Relaxed structures from a DFT study of the aqueous cleavage of the Ga-N bond of Ga(OH)F(H2O)-NHGa(OH)2(H2O) (a cluster model of GaN) by acid hydrolysis with H3O⁺; 3 further explicit waters, hydrolysis

They can include metastable forms and fragments. Learned potentials proposed many of the starting structures.

The reactants' complex (1 F, 2 Ga, 17 H, 1 N and 9 O atoms, charge +1, singlet), relaxed in B3LYP-D4 in a continuum of water:
30
pbc="F F F"
O 2.336 -0.324 1.766
Ga 1.107 0.614 0.774
O 1.05 2.453 0.767
O 1.314 0.035 -1.068
N -0.665 0.004 1.346
Ga -1.615 -1.168 0.081
O -0.614 -1.61 -1.43
O -2.37 0.525 -0.86
F -3.33 -1.737 0.311
O 1.563 -2.908 1.611
O -0.966 2.782 -0.965
O 0.813 1.896 -2.844
O -0.994 -2.88 1.062
H 3.249 -0.177 1.477
H 1.873 2.861 0.458
H 1.197 0.768 -1.754
H 0.617 -0.681 -1.304
H -1.236 0.832 1.546
H -0.333 -2.538 -1.418
H -1.833 1.372 -0.907
H -2.709 0.362 -1.755
H -1.496 -3.091 1.866
H 1.776 -3.353 2.445
H 1.907 -1.978 1.708
H -1.471 3.606 -0.881
H -0.252 2.806 -0.269
H 1.525 2.536 -3
H 0.134 2.381 -2.318
H -0.014 -2.904 1.313
H -0.561 -0.486 2.241

The products' complex (1 F, 2 Ga, 17 H, 1 N and 9 O atoms, charge +1, singlet), relaxed in B3LYP-D4 in a continuum of water:
30
pbc="F F F"
O -2.393 -1.228 0
Ga -0.657 -1.143 -0.631
O -0.039 -2.441 -1.762
O 0.557 -1.226 0.858
N -0.499 0.705 -1.291
Ga -1.311 1.276 2.457
O -0.523 -0.294 3.003
O -2.928 0.671 1.564
F -1.928 2.343 3.781
O -0.214 2.124 1.254
O 2.338 0.801 -2.009
O 2.157 0.797 0.74
O 2.484 -1.847 -2.571
H -2.643 -2.091 0.366
H -0.627 -2.594 -2.518
H 1.288 -0.513 0.79
H 0.097 -0.991 1.739
H -1.25 0.957 -1.94
H -1.12 -0.859 3.518
H -3.438 1.35 1.09
H -2.758 -0.126 0.907
H -0.527 1.354 -0.482
H 0.41 0.854 -1.761
H -0.297 3.09 1.277
H 2.937 1.32 -2.567
H 2.483 -0.15 -2.254
H 2.326 0.906 -0.226
H 1.41 1.41 0.943
H 1.574 -2.122 -2.284
H 3.09 -2.334 -1.992

The products' complex (1 F, 2 Ga, 17 H, 1 N and 9 O atoms, charge +1, singlet), relaxed in B3LYP-D4 in a continuum of water:
30
pbc="F F F"
O -2.413 -0.911 0.163
Ga -0.795 -1.074 -1.079
O 0.944 -0.936 -2.207
O 0.266 -1.548 0.464
N -1.093 0.82 -1.612
Ga -0.564 1.618 1.953
O 0.22 0.014 2.477
O -2.334 1.318 1.443
F -0.505 2.87 3.277
O 0.402 2.147 0.46
O 2.363 0.836 -0.833
O 2.894 -1.649 0.203
O -1.4 -2.466 -2.1
H -2.441 -0.052 0.725
H 1.446 -1.765 -2.274
H 0.188 -0.948 1.298
H 1.255 -1.67 0.327
H -2.954 1.376 2.185
H -0.227 -0.381 3.241
H -2.08 1.087 -1.568
H -2.498 -1.653 0.784
H -0.567 1.447 -0.969
H -0.765 0.997 -2.566
H 0.463 3.11 0.371
H 1.685 1.356 -0.318
H 2.952 1.485 -1.246
H 3.32 -1.691 1.073
H 2.943 -0.705 -0.071
H -2.27 -2.77 -1.802
H 1.565 -0.263 -1.798

The reactants' complex (1 F, 2 Ga, 17 H, 1 N and 9 O atoms, charge +1, singlet), relaxed in B3LYP-D4 in a continuum of water:
30
pbc="F F F"
O 1.654 3.103 1.271
Ga 1.23 1.423 0.664
O 1.732 1.003 -1.093
O 1.736 0.017 1.812
N -0.706 1.164 0.503
Ga -1.305 -0.688 0.016
O -0.252 1.565 -2.851
O -0.566 -1.283 1.851
F -2.028 -2.378 -0.228
O 2.305 -2.341 0.586
O -2.02 -0.028 -1.774
O 0.392 -1.274 -0.941
O -3.158 -0.27 0.933
H 1.006 -1.834 -0.385
H 0.339 -0.87 2.007
H 0.965 -0.493 -1.193
H 0.558 1.416 -2.296
H -1.079 1.834 -0.178
H -1.36 0.564 -2.269
H -0.451 -2.244 1.927
H 2.679 1.052 -1.287
H -3.6 0.553 0.661
H 2.097 -3.066 1.194
H 2.247 -1.517 1.132
H -2.26 -0.748 -2.38
H 0.008 1.343 -3.758
H 2.611 3.255 1.291
H 2.176 0.315 2.622
H -3.799 -0.982 0.768
H -1.149 1.409 1.394
